Simulation summary

formula & space group & theory & shear modulus [GPa] & Young's modulus [GPa] \\
\hline
BMoNb & Cmcm, No. 63 & r²SCAN & 162 & 404 \\